crystal	symmetry	case	method	remark	result
Pt migration along the Σ5 (310)[001] symmetric tilt grain boundary in fcc Cu	-	-	RPBE	the same calculation in r2SCAN missed its lab check	energy of substitutional Pt relative to the lowest-energy Pt configuration there 0.00 eV; E(Pt_Cu + V_Cu pair) − E(most stable Pt state there) 0.58 eV; ΔE_int for Pt (interstitial or interstitialcy, relative to the most stable Pt state there) 0.29 eV
clean ruthenium (0001) surface	-	reaction WF4* → WF3* + F* (further dissociation; following WF6 → WF5* + F* and then WF5* → WF4* + F*; the grafted W is bonded to three Ru of the surface), 1.01 nm² slab cell	rev-vdW-DF2//r2SCAN+rVV10	not checked against measurements	activation energy Ea 1.08 eV; activation energy of the reverse reaction 0.17 eV
the reaction SiF2N(CH3)2* → SiFN(CH3)2* + F* on Si-terminated tetragonal WSi2(112)	-	-	harmonic transition-state theory on RPBE//rev-vdW-DF2	-	log10 k_fwd (s⁻¹) at 200 °C 6.5; log10 k_fwd (s⁻¹) at 300 °C 7.6; log10 k_fwd (s⁻¹) at 400 °C 8.4
amorphous MoO3 with 4.1 × 10¹⁴ OH/cm² (model of Mo native oxide)	-	tricarbonyl(cycloheptatriene)molybdenum adsorbed, lateral cell area: 1.46 nm²	HSE06-D3(BJ)//r2SCAN+rVV10	not checked against measurements; an electron probably moves on adsorption; one patch of a glass that a learned potential made	adsorption energy for molecular (undissociated) adsorption, negative if favourable -1.03 eV
interstitial H near the interface of Hf0.5Zr0.5O2/SiO2 on Si(001)	-	4.8 Å into the amorphous Hf0.5Zr0.5O2 from interface 2, the first interface of SiO2 with Hf0.5Zr0.5O2, bonded to 1 O at charge +1, bonded to 1 Hf + 2 Zr at charge -1	HSE06 hybrid DFT	one site in one model	total spin magnetization in charge state -1 0.00 μ_B; minimum bond length at the H atom (H–Zr bond), charge state -1 2.05 Å; intrinsic atomic orbital (IAO) partial charge of H in charge state -1 -0.32 e
α-cristobalite SiO2(101) with 4.9 single silanols per nm²	-	O atom (in Cl3MoO; bonded to Mo) of the adsorbed product of the step O-H* + MoOCl4 → O-MoOCl3* + HCl, coverage 0.61 per nm²	PBEsol ΔSCF on r2SCAN+rVV10 geometries	its lab check passed, but had no case like this; the product may have lower forms; less sure, as electrons probably drifted into a level that the hole pulls down	O 1s binding energy (referenced to the vacuum level of the adsorbate-free surface, calibrated to one measured line) 538.39 eV; binding energy offset of the oxygen 1s photoemission peak from the substrate's own peak 0.45 eV
free-standing HfO2 slab (parent phase: polar orthorhombic Pca21, orientation: (011), cation layers: 12)	-	polar c axis, 1 O²⁻ moved from the negative face to the positive face per 1×2 surface supercell of 74 Å²	r2SCAN+rVV10	not checked against measurements; the k-mesh can miss a band edge	ionization energy I at the face with positive polarization charge 5.78 eV; ionization energy of the negative polar surface 5.80 eV; electron affinity (EA) on the face with positive polarisation charge 2.21 eV; Eea (negatively polarised face) 2.22 eV; calculated energy band gap (counting any surface states) 3.57 eV
C11b MoSi2 bicrystal with Cl-for-Mo substitution at its (112)[1-10] symmetric tilt boundary	-	1.22 solute atoms/nm²	RPBE	not checked against measurements	segregation energy at the most favourable site relative to the corresponding bulk MoSi2 site, negative if bound -1.96 eV
monoclinic ZrO2	P21/c	Rh on Zr's site, net spin 1 μB at charge 0 and 0 μB at charge -1	HSE06 + one-dimensional multiphonon theory	the host also self-traps holes; from an extrapolated curve; other routes probably dominate; such values missed their lab check badly, and real capture can be far faster	hole capture cross-section σp at 300 K via direct multiphonon emission, defect charge q = -1 before capture 6.4e-18 cm²; hole capture cross-section σp at 150 K via direct multiphonon emission, defect charge q = -1 before capture 6.6e-18 cm²; hole capture cross-section σp at 450 K via direct multiphonon emission, defect charge q = -1 before capture 1.1e-17 cm²; nonradiative hole capture coefficient at 300 K, direct multiphonon emission, for a centre initially in charge state -1 4.1e-11 cm³/s; Ea(σp) near 300 K, q = -1 before capture 0.02 eV
a-InGaZnO4 model prepared by cooling at 270 K/ps	-	Ga atom (bonded to 4 O; 2.62 Å from the defect) at interstitial H (charge +1; as a hydroxyl; nearest metals Ga at 2.4 Å, Ga at 2.6 Å, In at 2.7 Å, In at 2.8 Å and Ga at 2.9 Å)	r2SCAN meta-GGA	not checked against measurements; a learned potential made the glass; without the cell's charged background, about 0.2 eV higher per unit of positive charge; with the core hole its sign may differ	ΔEB(Ga 1s, initial state) with respect to the pristine-film Ga average 0.19 eV; Ga 1s binding energy shift in the initial-state approximation, relative to the same atom without the defect 0.18 eV
zinc-blende SiGe	-	C_Si-V_Si pair, ordered alloy, charge state -1, S = 1/2, approximately Cs symmetry	r2SCAN on HSE06 geometries	the ground state is unsure; may be spin-contaminated	net unpaired spin on all carbon atoms combined -0.02 electrons; net unpaired spin on all germanium atoms combined 0.66 electrons; net unpaired spin on all silicon atoms combined 0.36 electrons
Si–O bond-breaking reaction of the HF2⁻ anion with the aluminum silicate cluster Si(OH)3-OAl(OH)2(H2O) in water	-	3 additional explicit water molecules, 1 M etchant, associative mechanism	r2SCAN-D4/SMD//B3LYP-D4	this method missed its lab check; includes the metal's uptake of water; the metal may hold too few waters; forms with a further bridge, which can be much lower, were left out	Gibbs free energy of the reactant complex relative to the separated reactants at 25 °C -34.6 kJ/mol; relative Gibbs energy of TS1 (Si-F bond forming and H transfer, 25 °C, separated reactants taken as zero) 19.5 kJ/mol; G(first intermediate, adduct) − G(separated reactants) at 25 °C 7.0 kJ/mol; G_rel of the 2nd TS (3 H transfers, T = 25 °C, zero at isolated reactants) 13.3 kJ/mol; ΔG(IM2) relative to isolated reactants (adduct, T = 25 °C) -8.5 kJ/mol; Gibbs energy ΔG of the Si–O bond-breaking transition state TS3 at 25 °C referenced to infinitely separated reactants 2.4 kJ/mol